DFT results

| compound | space group | system | method | remark | result |
|---|---|---|---|---|---|
| gaseous SnH2(NMe2)2 | - | name: bis(dimethylamido)dihydridotin | binary-encounter-Bethe (BEB) theory on Hartree-Fock orbitals with an ωB97M-V threshold | not checked against measurements | maximum total EI cross section 20.1 Å²; electron energy E_max at peak ionization cross section 72 eV |
| amorphous SiO2 with a surface OH concentration of 4.1 per nm² | - | reaction OH* + aniline → NHPh* + H2O (surface group's replacement), 1.45 nm² cell | r²SCAN+rVV10 | one patch of a glass that a learned potential made | difference in zero-point energy between the transition state and the adsorbed state -0.14 eV; ZPE correction to the apparent activation barrier, measured from the separated reactants -0.12 eV; zero-point vibrational contribution to ΔE_ads in the pre-reaction state 0.02 eV; ZPE contribution to the overall reaction energy, with reactants and products both at infinite separation -0.12 eV |
| beta-gallium(III) oxide | - | nitrogen dopant on an oxygen site, threefold (two tetrahedral Ga neighbors) O site, neutral, 1 unpaired electron, averaged over directions | r²SCAN + T-matrix and Boltzmann transport | this method missed its lab check; leaves out scattering by the defect's spin or reorientation | defect concentration at which κ_latt(300 K) is 10% below its defect-free value 6.9e+20 per cm³ |
| 4H-silicon carbide | P63mc, #186 | aluminum dopant on a carbon site, 4H polytype, hexagonal (h) C site, charge +1, 2 unpaired electrons, no free-carrier scattering, 1e20 defects/cm³, averaged over directions | HSE06 (partly with r²SCAN force constants) + T-matrix and Boltzmann transport | the same calculation in r2SCAN missed its lab check on dopants that give free carriers; the defect's scattering is probably a little low; leaves out scattering by the defect's spin or reorientation; from a small supercell, whose images affect the defect strongly | κL reduction at 300 K 64 %; thermal resistivity increment ΔW (300 K) 3.8 m K/kW |
| amorphous Si3N4 with 4.3 NH2 and 4.3 NH per nm² | - | reaction N-H* + Ru(EtCp)(NC4H4) → N-Ru(EtCp)* + pyrrole (Ru(EtCp)(NC4H4) = (ethylcyclopentadienyl)(pyrrolyl)ruthenium) at a full inhibitor layer of acetylacetone (enol) (bound by Hacac + NH2* → C5H7O2* + NH3; 3.4 per nm²), 1.16 nm² cell, gas at 10 Pa | transition-state theory on rev-vdW-DF2//r²SCAN+rVV10 | not checked against measurements; from a constrained structure, not a true saddle; its edge-sharing tetrahedra may be unusually reactive; one patch of a glass that a learned potential made; the final products' energy is unknown; the slab has a lower form; with estimated vibrations | lg(r_net / s⁻¹) per site, competing pathways excluded, T = 150 °C -64.1; lg(r_net / s⁻¹) per site, competing pathways excluded, T = 250 °C -52.2; lg(r_net / s⁻¹) per site, competing pathways excluded, T = 350 °C -44.1 |
| B-tantala | - | titanium in an interstitial position | r²SCAN | the spin is unsure; a lower state may be missing | unpaired-spin count for q = +4 0.0; unpaired-spin count for q = +3 1; Ti local moment for q = +3 (PAW sphere) 0.63 Bohr magnetons |
| HZO | Pc, #7 | iron dopant on a hafnium site, polar orthorhombic phase, Hf and Zr in alternate (001) planes, charge -1, spin 5/2, about C1 symmetry, nucleus: Hf with 7 O at 2.03 to 2.30 Å, 3.71 Å from the atom with the most spin | DD-PBE0 on HSE06 geometries | hardly checked against measurements for such a metal; the isotropic part lacks core polarization | ¹⁷⁷Hf isotropic hyperfine parameter a_iso 1.53 MHz; dipolar ¹⁷⁷Hf hyperfine coupling constant T (A∥ = a_iso + 2T) 0.23 MHz |
| wurtzite ZnO co-doped with Li (25% of cation sites) and Ga (25% of cation sites) | - | stress-free, one quasi-random Zn24Li12Ga12O48 cell | LDA | not checked against measurements | kt2 (electromechanical coupling) 9.9 % |